crystal & case & functional & result \\
\hline
α-cristobalite SiO$_2$(101) with 4.9 Q3 silanols (single Si-OH) per nm² & reaction O-GaMe2* + NH3 → O-GaMe(NH2)* + CH4 (co-reactant's ligand exchange; following O-H* + GaMe3 → O-GaMe2* + CH4; the grafted Ga is bonded to one O and one OH of the surface), 1.63 nm² cell & r2SCAN+rVV10 & product-state bond length of the newly formed Ga–N bond 1.81 angstrom; product-state bond length of the newly formed H–O bond 0.99 angstrom \\
beta-Si$_3$N$_4$ (0001) surface, 6.0 NH$_2$/nm² + 6.0 NH/nm² & reaction N-GaEt2* + NH3 → N-GaEt(NH2)* + C2H6 (co-reactant's ligand exchange; following N-H* + GaEt3 → N-GaEt2* + C2H6; the grafted Ga is bonded to one N and one NH2 of the surface), 1.50 nm² cell & r2SCAN+rVV10 & product-state bond length of the newly formed Ga–N bond 1.89 angstrom; product-state bond length of the newly formed H–N bond 1.02 angstrom \\